{"formula": "the aqueous reaction HF + Ge(OH)3(NHGeF3) → GeF4 + Ge(OH)3(NH2)", "case": "undissociated molecules at 1 mol/L in pure water, no explicit solvent", "xc": "ωB97M-V/C-PCM//B3LYP-D4", "remark": "checked against only a few measurements", "Gibbs energy of reaction at 25 °C [kJ/mol]": 1.9}
{"formula": "the aqueous reaction CH3C(O)OOH + Si(NH2)3(SiH3) → CH3COOH + Si(NH2)3(OSiH3)", "case": "undissociated molecules at 1 mol/L in pure water, no explicit solvent", "xc": "PBE0-D3(BJ)/SMD//B3LYP-D4", "remark": "checked against only a few measurements", "Gibbs energy of reaction at 25 °C [kJ/mol]": -520.9}
{"formula": "HF + Sc(OH)2(OScCl2(H2O))(H2O) = ScFCl2(H2O) + Sc(OH)3(H2O) (aqueous, left to right)", "case": "non-ionized species at 1 mol·L⁻¹ in pure water, solvent not modeled explicitly", "xc": "PBE0-D3(BJ)/SMD//B3LYP-D4", "remark": "checked against only a few measurements; the continuum hydrates HF too weakly", "Gibbs energy of reaction at 25 °C [kJ/mol]": -13.2}
{"formula": "aqueous reaction B(NH2)2(NHB(NH2)2) + H3PO4 → B(NH2)3 + P(O)(OH)2(OB(NH2)2)", "case": "non-ionized species at 1 mol·L⁻¹ in pure water, solvent not modeled explicitly", "xc": "LC-ωPBE-D3(BJ)/SMD//B3LYP-D4", "remark": "checked against only a few measurements", "Gibbs energy of reaction at 25 °C [kJ/mol]": -51.7}
{"formula": "H2O2 + Sc(OH)2(NHScF(OH)(H2O))(H2O) = ScF(OH)(OOH)(H2O) + Sc(OH)2(NH2)(H2O) (aqueous, left to right)", "case": "non-ionized species at 1 mol·L⁻¹ in pure water, solvent not modeled explicitly", "xc": "r2SCAN-D4/SMD//B3LYP-D4", "remark": "checked against only a few measurements", "Gibbs energy of reaction at 25 °C [kJ/mol]": -68.7}
{"formula": "the aqueous reaction HF + C6H10O3Si2 (SMILES O[Si](O)(O[SiH3])c1ccccc1) → SiH3(OH) + C6H7FO2Si (SMILES O[Si](O)(F)c1ccccc1)", "case": "undissociated molecules at 1 mol/L in pure water, no explicit solvent", "xc": "ωB97M-V/C-PCM//B3LYP-D4", "remark": "checked against only a few measurements", "Gibbs energy of reaction at 25 °C [kJ/mol]": -26.1}
{"formula": "the aqueous reaction C6H16Si4 (SMILES C1[SiH]2C[SiH]3C[SiH]1C[SiH](C2)C3) + HF → C6H17FSi4 (SMILES C[SiH]1C[SiH]2C[SiH](F)C[SiH](C1)C2)", "case": "undissociated molecules at 1 mol/L in pure water, no explicit solvent", "xc": "LC-ωPBE-D3(BJ)/SMD//B3LYP-D4", "remark": "checked against only a few measurements; the continuum hydrates HF too weakly", "Gibbs energy of reaction at 25 °C [kJ/mol]": -88.6}
{"formula": "forward reaction of the aqueous equilibrium SiF3(Si(GeH3)3) + H2O ⇌ SiF3(OH) + SiH(GeH3)3", "case": "non-ionized species at 1 mol·L⁻¹ in pure water, solvent not modeled explicitly", "xc": "ωB97M-V/SMD//B3LYP-D4", "remark": "checked against only a few measurements", "Gibbs energy of reaction at 25 °C [kJ/mol]": -102.2, "electronic energy of reaction [kJ/mol]": -80.3}
{"formula": "aqueous reaction with reactants HOCl and GeH(SiH3)3 and products HCl and GeH(SiH3)2(OSiH3)", "case": "non-ionized species at 1 mol·L⁻¹ in pure water, solvent not modeled explicitly", "xc": "DLPNO-CCSD(T)/CBS//B3LYP-D4 plus ωB97M-V/SMD solvation", "remark": "checked against only a few measurements", "Gibbs energy of reaction at 25 °C [kJ/mol]": -325.1}
{"formula": "the aqueous reaction Si(OH)2(OSiH3)(CH2NH2) + H2O → Si(OH)3(CH2NH2) + SiH3(OH)", "case": "undissociated molecules at 1 mol/L in pure water, no explicit solvent", "xc": "DLPNO-CCSD(T)/CBS//B3LYP-D4 plus ωB97M-V/SMD solvation", "remark": "checked against only a few measurements", "Gibbs energy of reaction at 25 °C [kJ/mol]": 8.3}
{"formula": "the aqueous reaction HOCl + SiH(SiH3)2(OSiH3) → HCl + Si(OH)(SiH3)2(OSiH3)", "case": "undissociated molecules at 1 mol/L in pure water, no explicit solvent", "xc": "PBE0-D3(BJ)/SMD//B3LYP-D4", "remark": "checked against only a few measurements", "Gibbs energy of reaction at 25 °C [kJ/mol]": -339.9}
{"formula": "HCl + In(OH)2(NHInF2(H2O))(H2O) = In(OH)2(NH2)(H2O) + InF2Cl(H2O) (aqueous, left to right)", "case": "non-ionized species at 1 mol·L⁻¹ in pure water, solvent not modeled explicitly", "xc": "ωB97M-V/SMD//B3LYP-D4", "remark": "checked against only a few measurements", "Gibbs energy of reaction at 25 °C [kJ/mol]": -70.4, "electronic energy of reaction [kJ/mol]": -60.1}
{"formula": "conversion of H2O2 + Hf(OH)3(NHHf(OH)3) to Hf(OH)3(OOH) + Hf(OH)3(NH2) in water", "case": "non-ionized species at 1 mol·L⁻¹ in pure water, solvent not modeled explicitly", "xc": "ωB97M-V/C-PCM//B3LYP-D4", "remark": "checked against only a few measurements", "Gibbs energy of reaction at 25 °C [kJ/mol]": -71.5}
{"formula": "the aqueous reaction CH3C(O)OOH + Si(OH)3(Ge(GeH3)3) → CH3COOH + Si(OH)3(OGe(GeH3)3)", "case": "undissociated molecules at 1 mol/L in pure water, no explicit solvent", "xc": "ωB97M-V/C-PCM//B3LYP-D4", "remark": "checked against only a few measurements", "Gibbs energy of reaction at 25 °C [kJ/mol]": -445.6}
{"formula": "aqueous reaction Si(OH)2(OSiH3)(C(CH3)3) + H3PO4 → Si(OH)2(C(CH3)3)(OP(O)(OH)2) + SiH3(OH)", "case": "non-ionized species at 1 mol·L⁻¹ in pure water, solvent not modeled explicitly", "xc": "ωB97M-V/SMD//B3LYP-D4", "remark": "checked against only a few measurements", "Gibbs energy of reaction at 25 °C [kJ/mol]": 7.8, "electronic energy of reaction [kJ/mol]": 1.2}
{"formula": "the aqueous reaction H2O + GeF2(OH)(OSiH3) → SiH3(OH) + GeF2(OH)2", "case": "undissociated molecules at 1 mol/L in pure water, no explicit solvent", "xc": "DLPNO-CCSD(T)/CBS//B3LYP-D4 plus ωB97M-V/SMD solvation", "remark": "checked against only a few measurements", "Gibbs energy of reaction at 25 °C [kJ/mol]": -4.8}
{"formula": "aqueous reaction with reactants HF and Si(OH)3(SiH2PH2) and products SiF(OH)3 and SiH3(PH2)", "case": "non-ionized species at 1 mol·L⁻¹ in pure water, solvent not modeled explicitly", "xc": "ωB97M-V/C-PCM//B3LYP-D4", "remark": "checked against only a few measurements", "Gibbs energy of reaction at 25 °C [kJ/mol]": -165.3}
{"formula": "aqueous reaction with reactants HOCl and SiH(GeH3)3 and products HCl and Si(OH)(GeH3)3", "case": "non-ionized species at 1 mol·L⁻¹ in pure water, solvent not modeled explicitly", "xc": "ωB97M-V/SMD//B3LYP-D4", "remark": "checked against only a few measurements", "Gibbs energy of reaction at 25 °C [kJ/mol]": -312.0, "electronic energy of reaction [kJ/mol]": -317.3}
{"formula": "the aqueous reaction H3PO4 + Ge(OH)2(OGeH3)2 → P(O)(OH)2(OGe(OH)2(OGeH3)) + GeH3(OH)", "case": "undissociated molecules at 1 mol/L in pure water, no explicit solvent", "xc": "LC-ωPBE-D3(BJ)/SMD//B3LYP-D4", "remark": "checked against only a few measurements", "Gibbs energy of reaction at 25 °C [kJ/mol]": -1.0}
{"formula": "aqueous reaction with reactants Si(OH)2(CH3)2 and H2O and products CH4 and Si(OH)3(CH3)", "case": "non-ionized species at 1 mol·L⁻¹ in pure water, solvent not modeled explicitly", "xc": "PBE0-D3(BJ)/SMD//B3LYP-D4", "remark": "checked against only a few measurements", "Gibbs energy of reaction at 25 °C [kJ/mol]": -99.2}
{"formula": "aqueous reaction with reactants Br2 and Zn(OH)(TeH)(H2O)2 and products TeHBr and ZnBr(OH)(H2O)2", "case": "non-ionized species at 1 mol·L⁻¹ in pure water, solvent not modeled explicitly", "xc": "LC-ωPBE-D3(BJ)/SMD//B3LYP-D4", "remark": "checked against only a few measurements", "Gibbs energy of reaction at 25 °C [kJ/mol]": -167.8}
{"formula": "the aqueous reaction H2O2 + Ge(GeH3)3(OGeH3) → Ge(OOH)(GeH3)3 + GeH3(OH)", "case": "undissociated molecules at 1 mol/L in pure water, no explicit solvent", "xc": "PBE0-D3(BJ)/SMD//B3LYP-D4", "remark": "checked against only a few measurements", "Gibbs energy of reaction at 25 °C [kJ/mol]": -0.5}
{"formula": "the aqueous reaction S(O)2(OH)(OOH) + GeH(OH)2(SiH3) → H2SO4 + GeH(OH)2(OSiH3)", "case": "undissociated molecules at 1 mol/L in pure water, no explicit solvent", "xc": "LC-ωPBE-D3(BJ)/SMD//B3LYP-D4", "remark": "checked against only a few measurements", "Gibbs energy of reaction at 25 °C [kJ/mol]": -474.7}
{"formula": "aqueous reaction with reactants CH3C(O)OOH and SiH2(CH3)2 and products CH3COOH and SiH(OH)(CH3)2", "case": "non-ionized species at 1 mol·L⁻¹ in pure water, solvent not modeled explicitly", "xc": "LC-ωPBE-D3(BJ)/SMD//B3LYP-D4", "remark": "checked against only a few measurements", "Gibbs energy of reaction at 25 °C [kJ/mol]": -435.3}